First-principles data

At the TASK level, an O-vacancy defect with NH added, near the a-HfO₂/a-In₂O₃ heterointerface (at a depth of 1.3 Å in amorphous In₂O₃ from interface 1) (remark: one site in one model; shallow levels aren't counted; the passivant doesn't stay bonded at the defect; includes a wider rearrangement of the stack) shows a preferred charge state for a Fermi level at the valence band top of amorphous In₂O₃ of 4 e and a defect charge state with the Fermi level at the conduction band edge of amorphous In₂O₃ of 0.00 e.